r²SCAN+rVV10 run on substrate-free Hf0.5Zr0.5O2 film 6 cation layers thick, cut parallel to the (-111) plane of the monoclinic P21/c crystal, Hf and Zr in alternate planes, bare, doped with 1 Si for Hf per 44 Å² cell, dopants in the second cation layer (remark: not checked against measurements) finished: mean change on doping in the bond vectors of cation layer 1, counted from the face near the dopants = 0.19 Å, mean change on doping in the bond vectors of cation layer 2, counted from the face near the dopants = 0.43 Å, mean change on doping in the bond vectors of cation layer 3, counted from the face near the dopants = 0.16 Å, mean change on doping in the bond vectors of cation layer 4, counted from the face near the dopants = 0.06 Å, mean change on doping in the bond vectors of cation layer 5, counted from the face near the dopants = 0.03 Å, mean change on doping in the bond vectors of cation layer 6, counted from the face near the dopants = 0.02 Å
r²SCAN+rVV10 run on bilayer of GaSe-type GaInSe2 (Se-Ga-In-Se from the bottom) on ZrSe2 in AbC CaaC stacking, site letters run upward, cations lowercase and anions uppercase, layers constrained to equal in-plane lattice constants (remark: not checked against measurements) finished: energy relative to AbC AbbA stacking = 81.88 meV per unit cell, interlayer spacing d (between the facing atomic planes) = 3.809 Å, potential step (top vacuum minus bottom vacuum) = -162.3 mV